Calculated properties

pristine TiN (100) facet, surface Ti atom (bonded to 5 N, and to N of the adsorbate; 0.1 Å below the adsorbate-free surface's top heavy atom; one of 2 alike) beside intact adsorbed N2H4, θ = 0.86 nm⁻² by PBEsol ΔSCF on r2SCAN+rVV10 geometries (remark: its lab check passed, but had no case like this; its calibration, in a metal, may not carry over; the hole is probably overscreened in this small cell) => Fermi-referenced Ti 2p3/2 XPS binding energy calibrated to a single measured peak 454.86 eV
clean C54 TiSi$_{2}$(001) surface, surface Ti atom (bonded to 8 Si, and to I of the adsorbate; level with the adsorbate-free surface's top heavy atom; one of 2 alike) beside intact adsorbed SiH2I2, θ = 0.64 nm⁻² by PBEsol ΔSCF on r2SCAN+rVV10 geometries (remark: its lab check passed, but had no case like this; the thin slab distorts; the surface is metastable, as it has a lower form; its calibration, in a metal, may not carry over; at best metastable, as a reacted form is lower) => Fermi-referenced Ti 2p3/2 XPS binding energy calibrated to a single measured peak 453.82 eV